Crystal & Case & Theory & Remark & IR intensity gain per cell, expressed as a single line of equal peak height [km/mol] \\
\hline
amorphous InGaZnO4 with 6.9 OH per nm² & gain peak (mostly the O-H stretch of hydrogen-bonded OH bonded to Ga and In) in the infrared difference spectrum (after less before, reacting groups only, field normal to the surface, 20 cm-1 line width) of the step O-SiH3* + H2O → O-SiH2(OH)* + H2 (earlier: SiH3(NiPr2) binds at O-H and loses NiPr2 as HNiPr2), 1.2 nm² cell & r2SCAN+rVV10 & not checked against measurements; one small patch, and a learned potential made the glass; the product may have lower forms & 14 \\
amorphous SiO2 with 4.1 OH per nm² & gain peak (mostly the antisymmetric C-H stretch of CH3 bonded to O) in the infrared difference spectrum (after less before, reacting groups only, field normal to the surface, 20 cm-1 line width) of the step O-H* + Si(nPr)(OMe)3 → O-Si(OMe)3* + C3H8, 1.5 nm² cell & r2SCAN+rVV10 & not checked against measurements; one small patch, and a learned potential made the glass; the product may have lower forms & 22 \\